Calculated properties

At the DFT-r2SCAN level, MgPd4Sb [Cmmm] shows an elastic modulus c11 of 215 GPa, an elastic modulus c12 of 131 GPa, an elastic modulus c13 of 73.2 GPa, an elastic modulus c22 of 170 GPa, an elastic modulus c23 of 128 GPa and an elastic modulus c33 of 211 GPa.
At the DFT-r2SCAN level, AlBCr [Cmcm, no. 63] shows an elastic modulus c44 of 212 GPa, an elastic modulus c55 of 179 GPa and an elastic modulus c66 of 190 GPa.
According to r2SCAN+U, CaF4Ni [C2/c, no. 15] has an elastic modulus c46 of -3.0 GPa.
At the DFT-r2SCAN level, IrPt2Rh2 [Immm, no. 71] shows an elastic modulus c11 of 518 GPa, an elastic modulus c12 of 221 GPa, an elastic modulus c13 of 173 GPa, an elastic modulus c22 of 448 GPa, an elastic modulus c23 of 228 GPa and an elastic modulus c33 of 466 GPa.
According to DFT-r2SCAN, Ba7Ca5 [Cmmm] has an elastic modulus c11 of 14.9 GPa, an elastic modulus c12 of 8.4 GPa, an elastic modulus c13 of 9.2 GPa, an elastic modulus c22 of 11.8 GPa, an elastic modulus c23 of 10.5 GPa and an elastic modulus c33 of 11.8 GPa.
At the DFT-r2SCAN level, BaGe3Ni [I4mm, no. 107] shows an elastic modulus c11 of 132 GPa, an elastic modulus c12 of 54.7 GPa, an elastic modulus c13 of 47.3 GPa, an elastic modulus c33 of 128 GPa, an elastic modulus c44 of 51.2 GPa and an elastic modulus c66 of 50.4 GPa.
At the r2SCAN+rVV10 level, F18Sb3Tl [P-3, no. 147] shows an elastic modulus c11 of 33.3 GPa, an elastic modulus c12 of 15.4 GPa, an elastic modulus c13 of 12.7 GPa, an elastic modulus c33 of 45.9 GPa, an elastic modulus c44 of 12.1 GPa and an elastic modulus c14 of 0.1 GPa.
According to DFT-r2SCAN, Mn3Ni2Y [Cmmm, no. 65] has an elastic modulus c11 of 151 GPa, an elastic modulus c12 of 54.5 GPa, an elastic modulus c13 of 67.4 GPa, an elastic modulus c22 of 155 GPa, an elastic modulus c23 of 66.0 GPa and an elastic modulus c33 of 207 GPa.
At the r2SCAN+U level, Ni3(SeO3)3·H2O [P-1, no. 2] shows an elastic modulus c44 of 28.3 GPa, an elastic modulus c55 of 34.5 GPa, an elastic modulus c66 of 29.7 GPa, an elastic modulus c14 of -1.2 GPa, an elastic modulus c15 of 1.7 GPa and an elastic modulus c16 of -4.6 GPa.
At the r2SCAN+rVV10 level, C12H8N2O4Zn [Fdd2, no. 43] shows an elastic modulus c11 of 53.5 GPa, an elastic modulus c12 of 6.6 GPa, an elastic modulus c13 of 24.7 GPa, an elastic modulus c22 of 19.0 GPa, an elastic modulus c23 of 8.1 GPa and an elastic modulus c33 of 20.3 GPa.
At the DFT-r2SCAN level, antimony trifluoride (SbF3) [P2_12_12_1, no. 19] shows an elastic modulus c44 of 9.1 GPa, an elastic modulus c55 of 8.3 GPa and an elastic modulus c66 of 8.0 GPa.
At the DFT-r2SCAN level, AuGe4La2Ni3 [P-4m2, no. 115] shows an elastic modulus c11 of 197 GPa, an elastic modulus c12 of 57.0 GPa, an elastic modulus c13 of 92.9 GPa, an elastic modulus c33 of 185 GPa, an elastic modulus c44 of 67.9 GPa and an elastic modulus c66 of 37.7 GPa.